Q: What does r²SCAN give for BaCaTi₂O₆ [P4/mmm, no. 123] (under uniaxial strain of -0.5% in the [110] direction)?
A: The effective mass of electrons is 0.62 mₑ.